First-principles data

W7CoY16O48 in P1, #1 / r2SCAN / crystal density: 6.32 g cm⁻³ / formation energy with respect to competing phases: 38 meV atom⁻¹ / cohesive energy per atom: 6.84 eV per atom
W5Nb5Ta2 in C2/m, #12 / r2SCAN / crystal density: 14.20 g cm⁻³ / formation energy with respect to competing phases: 33 meV atom⁻¹ / cohesive energy per atom: 7.36 eV per atom / N(EF): 0.81 per eV per atom
LaSbS3 in P2_1/c, #14 / r²SCAN+rVV10 / crystal density: 4.61 g cm⁻³ / formation energy with respect to competing phases: 36 meV atom⁻¹ / cohesive energy per atom: 4.64 eV per atom
monoclinic ScSr2SbO6 / r2SCAN / crystal density: 5.58 g cm⁻³ / formation energy with respect to competing phases: -94 meV atom⁻¹ / cohesive energy per atom: 5.69 eV per atom; vs experiment: ScSr2SbO6 (tetragonal): density 5.49 g/cm³
In2Cd2O5 in R3m, #160 / r2SCAN / crystal density: 6.72 g cm⁻³ / formation energy with respect to competing phases: 103 meV atom⁻¹ / cohesive energy per atom: 3.83 eV per atom
MgTlCl3 in Pnma, #62 / r²SCAN+rVV10 / crystal density: 4.62 g cm⁻³ / formation energy with respect to competing phases: 11 meV atom⁻¹ / cohesive energy per atom: 3.46 eV per atom
PbCaTe2 in R-3m, #166 / r²SCAN+rVV10 / crystal density: 6.23 g cm⁻³ / formation energy with respect to competing phases: 25 meV atom⁻¹ / cohesive energy per atom: 3.75 eV per atom
Nb5Al in Cmmm / r²SCAN+rVV10 / crystal density: 7.76 g cm⁻³ / formation energy with respect to competing phases: 44 meV atom⁻¹ / cohesive energy per atom: 6.39 eV per atom / N(EF): 0.84 per eV per atom
LiV4O10 in P1 / r²SCAN+U / crystal density: 2.93 g cm⁻³ / formation energy with respect to competing phases: 50 meV atom⁻¹
GaCdAgTe3 in C222_1, #20 / r2SCAN / crystal density: 5.80 g cm⁻³ / formation energy with respect to competing phases: 8 meV atom⁻¹ / cohesive energy per atom: 2.67 eV per atom
Y3SiO in Pnma, #62 / r2SCAN / crystal density: 4.96 g cm⁻³ / formation energy with respect to competing phases: 76 meV atom⁻¹ / cohesive energy per atom: 5.61 eV per atom / N(EF): 0.29 per eV per atom
Ir4Ba5NaO18 in P1, #1 / r2SCAN / crystal density: 7.21 g cm⁻³ / formation energy with respect to competing phases: 28 meV atom⁻¹ / cohesive energy per atom: 4.99 eV per atom
Cd(C5H3O2N2)(N3) in P2_1/c, #14 / r2SCAN / crystal density: 2.11 g cm⁻³ / formation energy with respect to competing phases: 284 meV atom⁻¹ / cohesive energy per atom: 4.86 eV per atom
La2Rh4SnSb3 in P-4m2 / r²SCAN+rVV10 / crystal density: 9.08 g cm⁻³ / formation energy with respect to competing phases: -5 meV atom⁻¹ / cohesive energy per atom: 5.30 eV per atom / N(EF): 0.52 per eV per atom
Zn4Fe5 in I4/mmm, #139 / r2SCAN / crystal density: 7.97 g cm⁻³ / formation energy with respect to competing phases: 34 meV atom⁻¹ / cohesive energy per atom: 3.23 eV per atom / N(EF): 0.55 per eV per atom
NbBe35O36 in P1, #1 / r2SCAN / crystal density: 3.20 g cm⁻³ / formation energy with respect to competing phases: 104 meV atom⁻¹ / cohesive energy per atom: 6.21 eV per atom
NbFeO4 in C2/m, #12 / r2SCAN / crystal density: 4.62 g cm⁻³ / formation energy with respect to competing phases: -4 meV atom⁻¹ / cohesive energy per atom: 6.14 eV per atom
ordered Ga0.5Al0.5Cl2 in Pnna, #52 / r²SCAN+rVV10 / crystal density: 2.52 g cm⁻³ / formation energy with respect to competing phases: 30 meV atom⁻¹ / cohesive energy per atom: 3.53 eV per atom
ZnNi4U in F-43m, #216 / r2SCAN / crystal density: 11.20 g cm⁻³ / formation energy with respect to competing phases: -11 meV atom⁻¹ / cohesive energy per atom: 4.52 eV per atom / N(EF): 1.06 per eV per atom
Zn2Ni5Sb in Cmmm, #65 / r2SCAN / crystal density: 9.23 g cm⁻³ / formation energy with respect to competing phases: 68 meV atom⁻¹ / cohesive energy per atom: 3.72 eV per atom / N(EF): 0.65 per eV per atom
Nb2Te in P4/nmm, #129 / r²SCAN+rVV10 / crystal density: 8.03 g cm⁻³ / formation energy with respect to competing phases: 3 meV atom⁻¹ / cohesive energy per atom: 5.70 eV per atom / N(EF): 0.74 per eV per atom
Ta2FeS6 in P-31m, #162 / r2SCAN / crystal density: 5.42 g cm⁻³ / formation energy with respect to competing phases: 36 meV atom⁻¹ / cohesive energy per atom: 5.19 eV per atom / N(EF): 0.39 per eV per atom
Ta12Bi3AgO36 in P1, #1 / r2SCAN / crystal density: 8.56 g cm⁻³ / formation energy with respect to competing phases: 38 meV atom⁻¹ / cohesive energy per atom: 6.68 eV per atom
LiSrPrTeO6 in Cm / r2SCAN / crystal density: 6.17 g cm⁻³ / formation energy with respect to competing phases: 6 meV atom⁻¹